First-principles data

compound, space group, case, method, remark, result
amorphous SiO2 with a free OH density of 1.4 nm⁻², -, "etch step (*O)3Si(OH) + HF(g) → (*O)2SiF(OH) + *OH (HF breaking the Si-O back bond), four-coordinate Si site, Si-O = 1.62/1.63/1.65/1.66 Å in the initial state, 1.66 Å bond dissociates, 1.45 nm² periodic cell", transition-state theory on r²SCAN+rVV10, "this method missed its lab check on barriers; one patch of a glass that a learned potential made; one site of one small amorphous model; the surface is metastable, as it has a lower form", "base-10 logarithm of the reaction rate in s⁻¹ per unoccupied site, starting from the gaseous reactant at 1 Torr and 25 °C -1.6; base-10 logarithm of the reaction rate in s⁻¹ per unoccupied site, starting from the gaseous reactant at 1 Torr and 250 °C 0.1; base-10 logarithm of the reaction rate in s⁻¹ per unoccupied site, starting from the gaseous reactant at 1 Torr and 600 °C 1.0; log10(k/s⁻¹) for barrier crossing from the adsorbed state at 25 °C 1.4; log10(k/s⁻¹) for barrier crossing from the adsorbed state at 250 °C 5.9; log10(k/s⁻¹) for barrier crossing from the adsorbed state at 600 °C 8.2"
IGZO, P2/m, "N substitutional on O, Ga/Zn row ordering, q = -1, O site with Ga–O = 1.90 Å (×2) and Zn–O = 1.99–2.34 Å (×2)", DFT-r2SCAN, such values missed their lab check, "initial-state O 1s core-level shift (CLS) in binding energy vs. pristine bulk, mean over 2 atoms 2.8 Å from the defect centre -0.90 eV; initial-state O 1s core-level binding energy shift relative to the pristine crystal for an atom 2.9 Å from the defect center -0.73 eV; initial-state O 1s core-level shift (CLS) in binding energy vs. pristine bulk, mean over 2 atoms 3.0 Å from the defect centre -0.34 eV; initial-state O 1s core-level binding energy shift relative to the pristine crystal for an atom 3.1 Å from the defect center -0.35 eV; initial-state O 1s core-level shift (CLS) in binding energy vs. pristine bulk, mean over 2 atoms 3.2 Å from the defect centre -0.36 eV; initial-state O 1s core-level shift (CLS) in binding energy vs. pristine bulk, mean over 2 atoms 3.3 Å from the defect centre -0.35 eV"